Simulation summary

compound  symmetry  system  theory  remark  result
diamond cubic Si  Fd-3m  interstitial Co, charge 0, spin 1/2, about D3d symmetry, nucleus: Si with 4 Si at 2.35 to 2.36 Å, 7.05 Å from the atom with the most spin, mean of 12 alike  HSE06  not HSE06's ground state  spin density integrated over the atom's Voronoi cell 0.000 electrons
bare CoSi2(111), ending in a Si-Co-Si trilayer  -  ordered monolayer of the thiol C4H10S (R-SH → RS* + ½ H2, R = butyl), 4.1 molecules per nm², 2 per cell  BEEF-vdW on rev-vdW-DF2 geometries  not checked against measurements  average reaction energy per adsorbate (uncoated surface and gas as reference, negative = favourable) -1.22 eV; work function of the surface without the monolayer 5.37 eV
fluorinated anatase TiO2(101), with 5.2 terminal F and 5.2 bridging F per nm², after adsorbing 1.7 HF per nm²  -  1.16 nm² cell  r²SCAN+rVV10  a rebuilt layer, which a real surface needn't reach  broken backbonds per supercell 5
a Ga dangling bond (backed by two As and one O) near the interface of Al2O3 on Ga-terminated GaAs(001)  -  0.8 Å into the GaAs from interface 1, the upper cation-terminated (001) face of GaAs against Al2O3, total charge 0, reaction: among the atoms of Ga-H + HF, a step that breaks Ga-H, Al-O, Al-O, O-Al and F-H and forms Ga-O, O-Al, O-Al, Al-F, Al-F, Al-O, Al-O and H-H  RPBE + transition-state theory with a kT/h prefactor  one path at one site in one model; a more direct path may be much lower; the products have a lower arrangement; not checked against measurements  log10 k_r (s⁻¹, ZPE-corrected, T = 125 °C) -3.8; log10 k_r (s⁻¹, ZPE-corrected, T = 400 °C) 3.2
α-quartz SiO2  P3221  Al on Si's site next to interstitial Na, charge +1, spin 1/2, about C1 symmetry, nucleus: Al with 4 O at 1.68 to 1.81 Å, part of the defect, 1.81 Å from the atom with the most spin  HSE06  HSE06, which gave the structure, may spread the hole too far; the isotropic part lacks core polarization  isotropic ²⁷Al HFCC -28.4 MHz; ²⁷Al anisotropic hyperfine constant b (A∥ = a + 2b) 0.68 MHz
Sb-for-W substitution in amorphous Ta40W35Si25  -  mean over sites  r2SCAN  not checked against measurements; a learned potential made the glass; some hops end in hardly any well; only 1 site gave a value; sites were chosen for an easy hop of the host's atom  E_m into a neighbouring V_W 0.88 eV; vacancy-assisted diffusion activation energy measured from the W self-diffusion value (difference of migration barriers, less the binding to the vacancy) -2.20 eV
4H-SiC  P63mc  Tc-for-Si substitution, 4H polytype, charge +1, spin 1, on the quasi-cubic site of Si, about C3v symmetry, nucleus: Tc with 4 C at 1.97 to 1.99 Å, part of the defect and with the most spin  PBEsol on HSE06 geometries  not checked against measurements  ⁹⁹Tc nuclear quadrupole coupling constant (NQCC), eQV_zz/h -7.53 MHz
polar orthorhombic (Pca21) HfO2 with Ba on 6.25% of the cation sites and Mo on 6.25% of the cation sites  -  stress-free, one quasi-random Hf28Ba2Mo2O64 cell, lowest unconstrained path found for polarization reversal in 32 formula units  r2SCAN  not checked against measurements; the saddle is unconfirmed  switching barrier E_b 2.5 meV per formula unit
T-phase (P42/nmc) ZrO2 (101) film with 6 layers of metal ions and vacuum on both sides  -  indexed on a 3.6 × 3.6 × 5.2 Å cell, with 2 H2O taken up on each face, doped with 1 Ti for Zr per 45 Å² cell, dopants in the second cation layer  r²SCAN on r²SCAN+rVV10 geometries  not checked against measurements  dopant solution energy (rutile TiO2 consumed, monoclinic ZrO2 formed) 0.233 eV per Ti
rutile GeO2  P42/mnm  N on O's site next to N on O's site, charge +1, spin 1/2, about C1 symmetry  PBEsol on HSE06 geometries  this charge is never the stable one  sum of Ge atomic spin populations 0.04 electrons; sum of N atomic spin populations 0.72 electrons; sum of O atomic spin populations 0.23 electrons
bixbyite In2O3  -  N–Zn complex (N_O–Zn_In), charge +2, C1 symmetry  r2SCAN  -  N-O bond distance at the defect site 1.263 Å; net spin magnetic moment 2 μ_B
freestanding (-111)-oriented monoclinic ZrO2 (P21/c) thin film with a thickness of 6 cation layers  -  bare, doped with 2 Y for Zr and 1 O vacancy per 44 Å² cell, dopants in the second cation layer  r²SCAN on r²SCAN+rVV10 geometries  not checked against measurements; includes a move of the O vacancy to the surface  ΔE_sol (host + bixbyite Y2O3 → doped host + monoclinic ZrO2) 0.205 eV per Y; change in the vacuum level difference across the slab relative to the undoped slab (surface closer to the dopants minus surface farther away) -0.40 eV
β-Ga2O3  -  interstitial Li atom, charge +1, Cs symmetry  HSE06 at r²SCAN's lattice  -  shortest Li–O bond length at the defect 1.740 Å
reaction Ru(dmpd)2* → Ru(dmpd)* + dmpd* on Ru(0001) precovered with 5.0 O per nm²  -  1.59 nm² cell, dmpd: 2,4-dimethylpentadienyl  harmonic transition-state theory on r²SCAN+rVV10//rev-vdW-DF2  the same calculation in rev-vdW-DF2 missed its lab check on clean surfaces' barriers; DFT didn't follow the whole path; may be too fast, as any rise to the separated fragments isn't counted  log10 k_fwd (s⁻¹) at 200 °C 7.2; log10 k_fwd (s⁻¹) at 300 °C 8.1; log10 k_fwd (s⁻¹) at 400 °C 8.7
TaBr5* scission to TaBr4* + Br* on Al-terminated Al3Ta (110) precovered by 7.2 Br nm⁻²  -  1.4 nm² cell  harmonic transition-state theory on r²SCAN+rVV10//rev-vdW-DF2  the same calculation in rev-vdW-DF2 missed its lab check on clean surfaces' barriers; the surface itself rearranges; the layer has a lower arrangement that the search missed; the layer rearranges into a higher form than its reference, and a lower one may exist; may include a further rebuilding of the surface; only an estimate, as no saddle converged; may be too fast, as any rise to the separated fragments isn't counted  log10 k_fwd (s⁻¹) at 200 °C 2.4; log10 k_fwd (s⁻¹) at 300 °C 4.2; log10 k_fwd (s⁻¹) at 400 °C 5.5
amorphous In-Ga oxide (In:Ga = 2:1)  -  O atom (neighbours In at 2.00 Å (which has 5 O), In at 2.09 Å (5 O), In at 2.13 Å (6 O)), defect-free, quenched sample 7, 1 eV broadening, energy scale calibrated to ZnO's measured peak  r²SCAN with half a core hole  such values missed their lab check; a learned potential made the glass  O K-edge XANES onset energy at σ = 0.25 Mb 531.37 eV; centroid energy of the O K-edge absorption spectrum between 528 and 548 eV 538.63 eV; X-ray absorption peak energy E_p (O K edge, 1st of 2 peaks) 533.6 eV; O K-edge XAS peak position (peak 2 of 2) 538.2 eV